Computed values

rhombohedral TlPF6 in R-3 | HSE06 hybrid DFT | computed minimum direct band gap 7.568 eV | harmonic mean of the directional hole effective masses 2.682 m_e | GH 4.93 GPa | Hill Young's modulus EH 13.04 GPa | elastic stiffness constant C11 18.80 GPa | elastic stiffness constant C12 7.21 GPa
rhombohedral Sc5Al2N7 in R-3m, +0.5% (0001) biaxial strain | HSE06 hybrid DFT | computed minimum direct band gap 2.487 eV
monoclinic In2PbBr2I2 in C2/m, biaxially strained by +2.4% in the (100) plane, cell otherwise fixed | DFT (PBEsol) | computed minimum direct band gap 1.470 eV
SrMg2PAs in P3m1 | HSE06 hybrid DFT | computed minimum direct band gap 2.643 eV | harmonic mean of the directional hole effective masses 0.313 m_e | GH 41.36 GPa | Hill Young's modulus EH 99.22 GPa | elastic stiffness constant C11 110.9 GPa | elastic stiffness constant C12 32.61 GPa